Calculated properties

According to SevenNet-l3i5 (machine-learned potential), Ta$_2$SrBa$_3$O$_9$ in #164 has an E$_{form}$ of -2.98 eV per atom.

According to DFT (r2SCAN), a neutral interstitial H atom in Zn$_2$Co$_2$Cr in #139 (25-atom supercell) has a largest displacement of a host atom of 0.195 Å.

At the PET-OMAD-S (machine-learned potential) level, Te replacing As in B$_4$PAsSb$_2$ in #25 (1 out of 8) shows a ΔE$_{sub}$ of 1.37 eV.

According to hybrid DFT (HSE06), N substituting for O (4-fold site) in HgWO4 in C2/c (1 in 16) has a calculated max. energy gap near E$_F$ of 2.349 eV, a calculated electronic gap between occupied and empty levels of 2.349 eV, a net spin magnetic moment per cell of 1 μB and a largest single-site spin moment (m$_{max}$) of 0.714 μB.

At the DFT (r2SCAN) level, Ca replacing Hf (13-fold site) in Hf$_5$Te$_4$ in #87 (1 out of 15) shows a density of states N(E) averaged over approximately E$_F$ ± 0.4 eV of 0.590 states/eV per atom.

According to DFT (PBEsol), the (010) face of Cd$_4$S$_3$Te in #8 (10.6-Å-thick slab) has an electron affinity of 4.23 eV.

At the DFT (r2SCAN) level, a sheet of SnTaSe$_4$ in #12 (number of layers: 3) shows a calculated E$_{gap}$ of 0.00 eV.

At the DFT (LDA) level, a sheet of TeSe$_2$ in #166 (number of layers: 3) shows an ionisation energy of 5.55 eV.

At the HISS level, the (11$\bar{2}$0) face of ZnPtBa in #187 (17.5-Å-thick slab) shows a calculated E$_{gap}$ of 0.00 eV.

According to r2SCAN+D3(BJ), 2H-NbSe$_2$ (remark: doubtful: the cells may differ in a second way, such as a distortion that only some of them made, so their differences needn't come from the stated change) has a density of states N(E) averaged over approximately E$_F$ ± 0.4 eV of 0.710 states/eV per atom.

According to vdW-DF-cx, the (100) surface of orthorhombic LaYO3 in Pnma (9.1 Å film) has a calculated E$_{gap}$ of 3.25 eV.

According to DFT (PBEsol), Sn$_4$In$_3$AlBa$_4$H$_4$ in #156 has an E$_{form}$ of -0.52 eV per atom.

According to AM05, Mo replacing Hf in BiHfMg in #139 (1 out of 10) has a density of states N(E) averaged over approximately E$_F$ ± 0.4 eV of 0.462 states/eV per atom.

According to DFT (r2SCAN), Zr6N in P-31m has an E$_{form}$ of -0.60 eV per atom.

At the DFT (PBEsol) level, V substituting for Cu in chalcopyrite CuAlS2 in I-42d (1 in 10) shows a net spin magnetic moment per cell of 4 μB and a largest single-site spin moment (m$_{max}$) of 2.560 μB.

At the hybrid DFT (HSE06) level, neutral antisite Ga on the As sublattice (site 2 of 8) in Al$_4$GaIn$_3$As$_8$ in #8 (32-atom host supercell, chemical potentials taken from the elemental phases) (remark: doubtful: it includes the strain energy of another functional's geometry) shows a ΔE$_f$ of 2.78 eV.

At the DFT (PBEsol) level, RhFe$_5$Hf$_6$ in #12 shows a lattice parameter a of 7.661 Å, a unit-cell edge length b of 13.23 Å and a c of 4.415 Å.

According to hybrid DFT (HSE06), neutral antisite Co on the Ti sublattice in Ni$_2$CoTi$_2$Si$_4$ in #164 (36-atom supercell) has a density of states N(E) averaged over approximately E$_F$ ± 0.4 eV of 0.235 states/eV per atom, a spin polarisation near the Fermi level of 39.35 %, a net spin magnetic moment per cell of 1.052 μB and a largest single-site spin moment (m$_{max}$) of 2.205 μB.

At the DFT (PBEsol) level, Se replacing O (4-fold site) in orthorhombic TiLaO$_3$ (1 out of 24) shows a ΔE$_{sub}$ of 5.38 eV.

According to hybrid DFT (HSE06), BiAlPt2Zr2(110) in I-42d (11.2 Å thick) (remark: doubtful: the gap is so narrow that the bands may be crossed or inverted) has a calculated E$_{gap}$ of 0.14 eV.

According to DFT (LDA), the (110) face of CsCl-type CoSc (10.9-Å-thick slab) (remark: doubtful: it includes the strain energy of another functional's geometry) has a surface formation energy of 2.10 J m-2.

At the TM level, AlZn$_7$ in #225 shows a density of states N(E) averaged over approximately E$_F$ ± 0.4 eV of 0.310 states/eV per atom.

According to vdW-DF2, the neutral Sc self-interstitial in Pt$_7$ScCa$_2$P$_3$ in #119 (26-atom supercell) has a density of states N(E) averaged over approximately E$_F$ ± 0.4 eV of 0.348 states/eV per atom.

At the SOGGA level, Li replacing Nb in A15 Nb$_3$Ge (1 out of 24) shows a density of states N(E) averaged over approximately E$_F$ ± 0.4 eV of 0.924 states/eV per atom.